DFT results

With a collision-limit estimate on CCSD(T)//PBE0-D3(BJ), we obtain for the gas-phase reaction RuCpH(CO)2 → RuCp(CO)2 + H (remark: not checked against measurements) a log10 of the upper limit to the high-pressure-limit rate constant (s⁻¹) at 200 °C of -18.6, a log10 of the upper limit to the high-pressure-limit rate constant (s⁻¹) at 300 °C of -12.4 and a log10 of the upper limit to the high-pressure-limit rate constant (s⁻¹) at 400 °C of -8.1.
With a collision-limit estimate on PBE0-D3(BJ), we obtain for the gas-phase reaction Ca(dmp)2 → Ca(dmp) + dmp (dmp: 3-dimethylaminopropyl) (remark: not checked against measurements) a log10 of the upper limit to the high-pressure-limit rate constant (s⁻¹) at 200 °C of -8.1, a log10 of the upper limit to the high-pressure-limit rate constant (s⁻¹) at 300 °C of -3.0 and a log10 of the upper limit to the high-pressure-limit rate constant (s⁻¹) at 400 °C of 0.5.
Calculations on the gas-phase reaction SnHCl3 → SnHCl2 + Cl with a collision-limit estimate on PBE0-D3(BJ) (remark: not checked against measurements) yield a log10 of the upper limit to the high-pressure-limit rate constant (s⁻¹) at 200 °C of -22.3, a log10 of the upper limit to the high-pressure-limit rate constant (s⁻¹) at 300 °C of -15.4 and a log10 of the upper limit to the high-pressure-limit rate constant (s⁻¹) at 400 °C of -10.5.
With a collision-limit estimate on ωB97M(2)//PBE0-D3(BJ), we obtain for the gas-phase reaction Cu(hfac)(N2) → Cu(hfac) + N2 (hfac: hexafluoroacetylacetonato) (remark: not checked against measurements) a log10 of the upper limit to the high-pressure-limit rate constant (s⁻¹) at 200 °C of 6.8, a log10 of the upper limit to the high-pressure-limit rate constant (s⁻¹) at 300 °C of 8.6 and a log10 of the upper limit to the high-pressure-limit rate constant (s⁻¹) at 400 °C of 9.9.
With a collision-limit estimate on CCSD(T)//PBE0-D3(BJ), we obtain for the gas-phase reaction Ag(hfac)(NH3) → Ag(hfac) + NH3 (hfac: hexafluoroacetylacetonato) (remark: not checked against measurements) a log10 of the upper limit to the high-pressure-limit rate constant (s⁻¹) at 200 °C of 4.9, a log10 of the upper limit to the high-pressure-limit rate constant (s⁻¹) at 300 °C of 7.0 and a log10 of the upper limit to the high-pressure-limit rate constant (s⁻¹) at 400 °C of 8.5.
With a collision-limit estimate on r²SCAN-D4//PBE0-D3(BJ), we obtain for the gas-phase reaction Ga(guan) → Ga + guan (guan: N,N'-diisopropyl-2-dimethylamidoguanidinato) (remark: not checked against measurements) a log10 of the upper limit to the high-pressure-limit rate constant (s⁻¹) at 200 °C of -21.6, a log10 of the upper limit to the high-pressure-limit rate constant (s⁻¹) at 300 °C of -14.8 and a log10 of the upper limit to the high-pressure-limit rate constant (s⁻¹) at 400 °C of -10.0.
Calculations on the gas-phase reaction ZrMe(OMe)3 → Zr(OMe)3 + Me with a collision-limit estimate on ωB97M(2)//PBE0-D3(BJ) (remark: not checked against measurements) yield a log10 of the upper limit to the high-pressure-limit rate constant (s⁻¹) at 200 °C of -14.1, a log10 of the upper limit to the high-pressure-limit rate constant (s⁻¹) at 300 °C of -8.4 and a log10 of the upper limit to the high-pressure-limit rate constant (s⁻¹) at 400 °C of -4.3.
With a collision-limit estimate on r²SCAN-D4//PBE0-D3(BJ), we obtain for the gas-phase reaction Zn(vinyl)Cl → ZnCl + vinyl (remark: not checked against measurements) a log10 of the upper limit to the high-pressure-limit rate constant (s⁻¹) at 200 °C of -16.9, a log10 of the upper limit to the high-pressure-limit rate constant (s⁻¹) at 300 °C of -10.8 and a log10 of the upper limit to the high-pressure-limit rate constant (s⁻¹) at 400 °C of -6.5.
With a collision-limit estimate on r²SCAN-D4//PBE0-D3(BJ), we obtain for the gas-phase reaction MnCl3 → MnCl2 + Cl (remark: not checked against measurements) a log10 of the upper limit to the high-pressure-limit rate constant (s⁻¹) at 200 °C of -8.8, a log10 of the upper limit to the high-pressure-limit rate constant (s⁻¹) at 300 °C of -4.6 and a log10 of the upper limit to the high-pressure-limit rate constant (s⁻¹) at 400 °C of -1.6.
With a collision-limit estimate on ωB97M-V//PBE0-D3(BJ), we obtain for the gas-phase reaction Hf(NMe2)3(OSiMe3) → Hf(NMe2)3 + OSiMe3 (remark: not checked against measurements) a log10 of the upper limit to the high-pressure-limit rate constant (s⁻¹) at 200 °C of -45.9, a log10 of the upper limit to the high-pressure-limit rate constant (s⁻¹) at 300 °C of -34.4 and a log10 of the upper limit to the high-pressure-limit rate constant (s⁻¹) at 400 °C of -26.4.
Calculations on the gas-phase reaction [MgEt2]2 → 2 MgEt2 with a collision-limit estimate on ωB97M-V//PBE0-D3(BJ) (remark: not checked against measurements) yield a log10 of the upper limit to the high-pressure-limit rate constant (s⁻¹) at 200 °C of 7.1, a log10 of the upper limit to the high-pressure-limit rate constant (s⁻¹) at 300 °C of 9.3 and a log10 of the upper limit to the high-pressure-limit rate constant (s⁻¹) at 400 °C of 10.7.
Calculations on the gas-phase reaction Sr(nacnac)2 → Sr(nacnac) + nacnac (nacnac: N,N'-dimethyl-2,4-pentanediiminato) with a collision-limit estimate on r²SCAN-D4//PBE0-D3(BJ) (remark: not checked against measurements) yield a log10 of the upper limit to the high-pressure-limit rate constant (s⁻¹) at 200 °C of -20.4, a log10 of the upper limit to the high-pressure-limit rate constant (s⁻¹) at 300 °C of -13.3 and a log10 of the upper limit to the high-pressure-limit rate constant (s⁻¹) at 400 °C of -8.3.
With a collision-limit estimate on ωB97M(2)//PBE0-D3(BJ), we obtain for the gas-phase reaction Y(acnac)3 → Y(acnac)2 + acnac (acnac: 4-methylamino-3-penten-2-onato) (remark: not checked against measurements; the functionals disagree widely) a log10 of the upper limit to the high-pressure-limit rate constant (s⁻¹) at 200 °C of -35.6, a log10 of the upper limit to the high-pressure-limit rate constant (s⁻¹) at 300 °C of -25.7 and a log10 of the upper limit to the high-pressure-limit rate constant (s⁻¹) at 400 °C of -18.7.
With a collision-limit estimate on ωB97M(2)//PBE0-D3(BJ), we obtain for the gas-phase reaction SiMe3(SH) → SiMe3 + SH (remark: not checked against measurements) a log10 of the upper limit to the high-pressure-limit rate constant (s⁻¹) at 200 °C of -26.4, a log10 of the upper limit to the high-pressure-limit rate constant (s⁻¹) at 300 °C of -18.8 and a log10 of the upper limit to the high-pressure-limit rate constant (s⁻¹) at 400 °C of -13.4.
Calculations on the gas-phase reaction MgCp2(OH2) → MgCp2 + H2O with a collision-limit estimate on r²SCAN-D4//PBE0-D3(BJ) (remark: not checked against measurements) yield a log10 of the upper limit to the high-pressure-limit rate constant (s⁻¹) at 200 °C of 12.8.
Calculations on the gas-phase reaction [B(SiH3)3]2 → 2 B(SiH3)3 with a collision-limit estimate on ωB97M-V//PBE0-D3(BJ) (remark: not checked against measurements) yield a log10 of the upper limit to the high-pressure-limit rate constant (s⁻¹) at 200 °C of -3.0, a log10 of the upper limit to the high-pressure-limit rate constant (s⁻¹) at 300 °C of 1.3 and a log10 of the upper limit to the high-pressure-limit rate constant (s⁻¹) at 400 °C of 4.2.